Calculations on gaseous B(O)Me (name: methyloxoboron) with G0W0@ωB97X-D3(BJ)//ωB97X-D3(BJ) (remark: not checked against measurements) yield an ionization energy of occupied level 5, counted from the highest, degenerate levels grouped of 24.2 eV and an ionization energy of occupied level 6, counted from the highest, degenerate levels grouped of 29.9 eV.
Calculations on gaseous BrCN (name: cyanogen bromide) with G0W0@ωB97X-D3(BJ)//ωB97X-D3(BJ) (remark: not checked against measurements) yield an ionization energy of occupied level 5, counted from the highest, degenerate levels grouped of 27.1 eV and an ionization energy of occupied level 6, counted from the highest, degenerate levels grouped of 29.2 eV.